## gas-phase reaction TiI(OMe)3 → TiI(OMe)2 + OMe
PBE0-D3(BJ) results
remark: not checked against measurements
bond dissociation enthalpy at 298 K: 372.3 kJ/mol
reaction entropy at 298 K and 1 bar: 177 J/(mol K)

## gas-phase reaction S(OtBu)2 → S(OtBu) + OtBu
r²SCAN-D4//PBE0-D3(BJ) results
remark: not checked against measurements
bond dissociation enthalpy at 298 K: 250.3 kJ/mol

## the gas-phase reaction Pt(CO)3(PEt3) → Pt(CO)3 + PEt3
ωB97M(2)//PBE0-D3(BJ) results
remark: not checked against measurements
bond dissociation enthalpy at 298 K: 132.9 kJ/mol

## gas-phase reaction GaH2(OH) → GaH(OH) + H
r²SCAN-D4//PBE0-D3(BJ) results
remark: not checked against measurements
bond dissociation enthalpy at 298 K: 318.9 kJ/mol

## gas-phase reaction SnCl2(thf) → SnCl2 + THF, thf: tetrahydrofuran
CCSD(T)//PBE0-D3(BJ) results
remark: not checked against measurements
bond dissociation enthalpy at 298 K: 84.7 kJ/mol

## the gas-phase reaction CoCl2(NH3) → CoCl2 + NH3
ωB97M-V//PBE0-D3(BJ) results
remark: this method missed its lab check
bond dissociation enthalpy at 298 K: 100.6 kJ/mol
Gibbs energy of reaction at 298 K and 1 bar: 68 kJ/mol
Gibbs energy of reaction at 500 K and 1 bar: 45 kJ/mol
Gibbs energy of reaction at 700 K and 1 bar: 22 kJ/mol

## the gas-phase reaction Pd(dmae)2 → Pd(dmae) + dmae, dmae: 2-dimethylaminoethoxo
ωB97M(2)//PBE0-D3(BJ) results
remark: not checked against measurements; far from the other functionals
bond dissociation enthalpy at 298 K: 432.7 kJ/mol

## gas-phase reaction MoF → Mo + F
ωB97M(2)//PBE0-D3(BJ) results
bond dissociation enthalpy at 298 K: 470.3 kJ/mol

## gas-phase reaction HfCl3I → HfCl2I + Cl
ωB97M(2)//PBE0-D3(BJ) results
remark: not checked against measurements
bond dissociation enthalpy at 298 K: 503.0 kJ/mol

## the gas-phase reaction TeBr2 → TeBr + Br
ωB97M-V//PBE0-D3(BJ) results
remark: spin-orbit coupling is treated only roughly
bond dissociation enthalpy at 298 K: 187.7 kJ/mol
Gibbs energy of reaction at 298 K and 1 bar: 154 kJ/mol
Gibbs energy of reaction at 500 K and 1 bar: 130 kJ/mol
Gibbs energy of reaction at 700 K and 1 bar: 106 kJ/mol

## gas-phase reaction GaCl2 → GaCl + Cl
ωB97M-V//PBE0-D3(BJ) results
remark: not checked against measurements
bond dissociation enthalpy at 298 K: 192.6 kJ/mol
Gibbs energy of reaction at 298 K and 1 bar: 162 kJ/mol
Gibbs energy of reaction at 500 K and 1 bar: 140 kJ/mol
Gibbs energy of reaction at 700 K and 1 bar: 119 kJ/mol

## the gas-phase reaction SiMe3(OiPr) → SiMe2(OiPr) + Me
ωB97M(2)//PBE0-D3(BJ) results
bond dissociation enthalpy at 298 K: 396.1 kJ/mol

## gas-phase reaction Mg(iPr-amd)2 → Mg(iPr-amd) + iPr-amd, iPr-amd: N,N'-diisopropylacetamidinato
PBE0-D3(BJ) results
remark: not checked against measurements
bond dissociation enthalpy at 298 K: 426.2 kJ/mol
reaction entropy at 298 K and 1 bar: 214 J/(mol K)

## gas-phase reaction SiCl2(OiPr)2 → SiCl(OiPr)2 + Cl
CCSD(T)//PBE0-D3(BJ) results
bond dissociation enthalpy at 298 K: 482.5 kJ/mol

## gas-phase reaction RuI3 → RuI2 + I
CCSD(T)//PBE0-D3(BJ) results
remark: not checked against measurements; spin-orbit coupling is treated only roughly; the program warned about an electronic state
bond dissociation enthalpy at 298 K: 147.8 kJ/mol

## gas-phase reaction HfCl3Br → HfCl3 + Br
CCSD(T)//PBE0-D3(BJ) results
remark: not checked against measurements
bond dissociation enthalpy at 298 K: 436.8 kJ/mol

## the gas-phase reaction TaCl5(NHMe2) → TaCl5 + HNMe2
CCSD(T)//PBE0-D3(BJ) results
remark: not checked against measurements
bond dissociation enthalpy at 298 K: 133.3 kJ/mol

## gas-phase reaction Cu(nacnac)(NMe3) → Cu(nacnac) + NMe3, nacnac: N,N'-dimethyl-2,4-pentanediiminato
CCSD(T)//PBE0-D3(BJ) results
bond dissociation enthalpy at 298 K: 86.6 kJ/mol

## gas-phase reaction Ru(acac)2(CO)2 → Ru(acac)(CO)2 + acac, acac: acetylacetonato
ωB97M(2)//PBE0-D3(BJ) results
remark: not checked against measurements
bond dissociation enthalpy at 298 K: 335.0 kJ/mol

## gas-phase reaction NbBr5 → NbBr4 + Br
r²SCAN-D4//PBE0-D3(BJ) results
remark: not checked against measurements
bond dissociation enthalpy at 298 K: 229.9 kJ/mol

## the gas-phase reaction Hf(NMe2)4(NHMe2) → Hf(NMe2)4 + HNMe2
r²SCAN-D4//PBE0-D3(BJ) results
remark: not checked against measurements
bond dissociation enthalpy at 298 K: 54.8 kJ/mol

## gas-phase reaction Si(CF3)4 → Si(CF3)3 + CF3
ωB97M(2)//PBE0-D3(BJ) results
bond dissociation enthalpy at 298 K: 350.1 kJ/mol

## gas-phase reaction Ge(NEt2)2 → Ge(NEt2) + NEt2
PBE0-D3(BJ) results
remark: not checked against measurements
bond dissociation enthalpy at 298 K: 263.5 kJ/mol
reaction entropy at 298 K and 1 bar: 200 J/(mol K)

## gas-phase reaction Ga(allyl)3 → Ga(allyl)2 + allyl
r²SCAN-D4//PBE0-D3(BJ) results
remark: not checked against measurements
bond dissociation enthalpy at 298 K: 205.8 kJ/mol

## gas-phase reaction InMeCl2 → InCl2 + Me
PBE0-D3(BJ) results
remark: not checked against measurements
bond dissociation enthalpy at 298 K: 253.5 kJ/mol
reaction entropy at 298 K and 1 bar: 152 J/(mol K)

## gas-phase reaction GaH2Cl → GaH2 + Cl
PBE0-D3(BJ) results
remark: not checked against measurements
bond dissociation enthalpy at 298 K: 440.7 kJ/mol
reaction entropy at 298 K and 1 bar: 125 J/(mol K)

## the gas-phase reaction MoO2Cl2(C2H4) → MoO2Cl2 + C2H4
CCSD(T)//PBE0-D3(BJ) results
remark: a ligand is only loosely held
bond dissociation enthalpy at 298 K: 10.8 kJ/mol

## the gas-phase reaction AlCl2(OPh) → AlCl2 + OPh
r²SCAN-D4//PBE0-D3(BJ) results
remark: not checked against measurements
bond dissociation enthalpy at 298 K: 374.0 kJ/mol

## gas-phase reaction Mg(Me-amd)2 → Mg(Me-amd) + Me-amd, Me-amd: N,N'-dimethylacetamidinato
PBE0-D3(BJ) results
remark: not checked against measurements
bond dissociation enthalpy at 298 K: 410.5 kJ/mol
reaction entropy at 298 K and 1 bar: 194 J/(mol K)

## gas-phase reaction PtF5 → PtF4 + F
CCSD(T)//PBE0-D3(BJ) results
remark: not checked against measurements; spin-orbit coupling is treated only roughly; the program warned about an electronic state
bond dissociation enthalpy at 298 K: 152.2 kJ/mol

## the gas-phase reaction SbCl → Sb + Cl
PBE0-D3(BJ) results
bond dissociation enthalpy at 298 K: 310.6 kJ/mol
reaction entropy at 298 K and 1 bar: 95 J/(mol K)

## gas-phase reaction TeMe(OSiMe3) → TeMe + OSiMe3
ωB97M(2)//PBE0-D3(BJ) results
remark: not checked against measurements; spin-orbit coupling is treated only roughly
bond dissociation enthalpy at 298 K: 279.1 kJ/mol